First-principles data

| Compound | System | Functional | Remark | ε(-2/-3) − E_VBM, Si₀.₂₅Ge₀.₇₅ [eV] |
|---|---|---|---|---|
| V_Ge near the interface of SiO₂ on strain-relaxed Si₀.₂₅Ge₀.₇₅(001) | 9.0 Å into the Si0.25Ge0.75 from interface 2, at a site bonded to 3 Ge + 1 Si | HISS | one site in one model; not converged with the cell's size; the same calculation in HSE06 missed its lab check | 1.05 |